{"compound": "CuLiZn2", "space_group": "P63/mmc, no. 194", "method": "HSE06", "calculated band-gap energy [eV]": 0.00}
{"compound": "MgPd2Pt", "space_group": "P4/mmm, no. 123", "system": "ε_biax = +1% in the (001) plane", "method": "LAK", "density of electronic states g(E) within roughly 0.2 eV on either side of the Fermi level [states/eV per atom]": 0.885, "average electron speed at the Fermi level [10⁵ m/s]": 3.880}
{"compound": "ordered Mg0.2Zn0.8S0.8Se0.2", "space_group": "R3m, no. 160", "method": "PET-OMAD-S (machine-learned potential)", "remark": "without LO-TO splitting", "maximum zone-center phonon frequency (no LO-TO splitting) [1/cm]": 391}
{"compound": "As4OsRu", "space_group": "P2/m, no. 10", "method": "OFR2", "remark": "doubtful", "m_h* (harmonic average over directions) [m₀]": 0.927}
{"compound": "Gd3CuO6", "space_group": "P-1", "method": "M06-2X", "maximum spin magnetic moment on a single atom [μ_B]": 6.858}
{"compound": "MgZr", "space_group": "P-3m1, no. 164", "method": "TM", "density of electronic states g(E) within roughly 0.2 eV on either side of the Fermi level [states/eV per atom]": 0.715}
{"compound": "ordered Cs0.5K0.5HS", "space_group": "Pm, no. 6", "system": "ε_biax = -2% in the (100) plane", "method": "optB88-vdW", "E_strain [meV per atom]": 1.764, "mean in-plane stress (negative in compression) [GPa]": -0.547}
{"compound": "Cu2Hf3", "space_group": "I4/mmm, no. 139", "system": "under an applied pressure of 4 GPa", "method": "HSE06", "calculated band-gap energy [eV]": 0.00}
{"compound": "CoPS", "space_group": "P213", "method": "PET-OMat-S+D3(BJ) (machine-learned potential)", "heat of formation [eV atom⁻¹]": -0.73}
{"compound": "scheelite lutetium niobate", "system": "ε_biax = +0.5% in the (001) plane", "method": "PBEsol", "ε(0)": 22.9, "lab value": "unstrained LuNbO4 (C2/c): static permittivity 17.4 (ceramic, microwave frequency (GHz))"}
{"compound": "As2Ba4BrH", "space_group": "R-3m, no. 166", "system": "ε_biax = +1.5% in the (0001) plane", "method": "HSE06", "calculated band-gap energy [eV]": 1.98}
{"compound": "ordered AlAs0.4P0.6", "space_group": "R3m, no. 160", "system": "ε_biax = +0.75% in the (0001) plane", "method": "r²SCAN+D4", "volume per atom [Å3/atom]": 21.5}
{"compound": "AgCdGeNaSe4", "space_group": "I-4, no. 82", "system": "+1% axial strain in the [100] direction", "method": "r2SCAN", "E_strain [meV per atom]": 0.208, "longitudinal stress in uniaxial tension (+) or compression (−) [GPa]": 0.246}
{"compound": "Mn2Sb2Sr", "space_group": "I4/mmm, no. 139", "system": "under an applied pressure of 0.5 GPa", "method": "LDA", "net magnetic moment μ [μB per atom]": 0.00}
{"compound": "AlO8ScTa2", "space_group": "Imm2, no. 44", "method": "HSE06", "volume per atom [Å3/atom]": 11.1}
{"compound": "Mo2AlRh", "space_group": "P4/mmm", "method": "PET-MAD-S 1.6 (machine-learned potential)", "softest optical mode frequency at q = 0 (negative if unstable) [1/cm]": 121.9}
{"compound": "SrCd4", "space_group": "I4/mmm", "system": "on the lattice of SrIn4", "method": "LDA", "density of electronic states g(E) within roughly 0.2 eV on either side of the Fermi level [states/eV per atom]": 0.612}
{"compound": "BaCd2Pt2", "space_group": "I4/mmm, no. 139", "system": "under an applied pressure of 3 GPa", "method": "PBEsol", "softest optical mode frequency at q = 0 (negative if unstable) [1/cm]": 69.62}
{"compound": "O4SbSc", "space_group": "P2/c, no. 13", "method": "SevenNet-l3i5+D3(BJ) (machine-learned potential)", "modulus of rigidity (Hill average) [GPa]": 76.28, "polycrystalline Young's modulus (Hill) [GPa]": 197.8, "ν_VRH": 0.297, "longitudinal sound speed in the polycrystalline material [km/s]": 6.983, "polycrystalline shear wave velocity [km/s]": 3.754, "Debye temperature (elastic) [K]": 548.2}
{"compound": "CsGe2KPd", "space_group": "P-6m2, no. 187", "system": "ε_biax = -1% in the (10-10) plane", "method": "SOGGA", "softest optical mode frequency at q = 0 (negative if unstable) [1/cm]": -28.74}
{"compound": "BaCaB2O5", "space_group": "C2", "method": "SevenNet-0 (machine-learned potential)", "heat of formation [eV atom⁻¹]": -2.81}
{"compound": "IrMn3Sc2", "space_group": "R-3m, no. 166", "method": "SevenNet-l3i5 (machine-learned potential)", "C44 [GPa]": 26.64, "ν_VRH": 0.376, "longitudinal sound speed in the polycrystalline material [km/s]": 4.594, "polycrystalline shear wave velocity [km/s]": 2.047, "Debye temperature (elastic) [K]": 279.0}
{"compound": "L12 Ni3Fe", "space_group": "Pm-3m", "system": "-3% uniaxial strain along [110], other dimensions held", "method": "PBEsol+SOC", "density of electronic states g(E) within roughly 0.2 eV on either side of the Fermi level [states/eV per atom]": 0.775, "maximum spin magnetic moment on a single atom [μ_B]": 2.819, "maximum on-site orbital magnetic moment (absolute value) [μ_B]": 0.054, "lab value": "unstrained Ni3Fe (Cu3Au type, Pm-3m): ordered moment 2.97 μB (for Fe, ordered, neutron diffraction)"}
{"compound": "ordered Sn0.75Ge0.25", "space_group": "Fm-3m, no. 225", "method": "HSE06", "volume per atom [Å3/atom]": 24.7}
{"compound": "wolframite-type nickel molybdate", "system": "-3% (001) biaxial strain, out-of-plane dimension fixed", "method": "r2SCAN", "remark": "not the ground state", "softest optical mode frequency at q = 0 (negative if unstable) [1/cm]": 122.2}
{"compound": "CsOsF6", "space_group": "R-3m", "system": "+1.2% shear strain between [1-100] and [11-20]", "method": "HSE06", "remark": "without LO-TO splitting", "maximum zone-center phonon frequency (no LO-TO splitting) [1/cm]": 693}
{"compound": "B2Co2Pr", "space_group": "I4/mmm, no. 139", "method": "PBEsol+SOC", "calculated band-gap energy [eV]": 0.00}
{"compound": "Al2C2Ca", "space_group": "P-3m1, no. 164", "method": "PBEsol", "volume per atom [Å3/atom]": 12.9}
{"compound": "RbKSb2F8", "space_group": "C2", "method": "r²SCAN+D3(BJ)", "orientationally averaged electronic relative permittivity ε_r,∞": 2.286, "directionally averaged long-wavelength refractive index": 1.512}
{"compound": "Zn2TiO4", "space_group": "C2/m", "method": "AM05", "calculated minimum vertical band gap [eV]": 2.311, "lab value": "Zn2TiO4 (cubic inverse spinel, Fd-3m): optical gap 3.44 eV (direct Tauc plot, phase assigned within multiphase powder, diffuse reflectance Tauc plot)"}
{"compound": "AgAuBaF6", "space_group": "C2, no. 5", "method": "HSE03", "remark": "doubtful: this method may have relaxed the cell to another structure than the given one", "softest optical mode frequency at q = 0 (negative if unstable) [1/cm]": 31.20}
{"compound": "N2OZr2", "space_group": "I4/mmm, no. 139", "method": "PBEsol on HSE06 bands + SOC", "electron mobility averaged over all directions at 300 K [cm2/V·s]": 189.3, "electron mobility in the ab plane at 300 K [cm2/V·s]": 283.0, "c-axis electron mobility at 300 K [cm2/V·s]": 1.965, "one-third of the trace of the hole mobility tensor at 300 K [cm2/V·s]": 72.18, "basal-plane hole mobility at 300 K [cm2/V·s]": 107.9, "mobility of holes in the c direction at 300 K [cm2/V·s]": 0.818}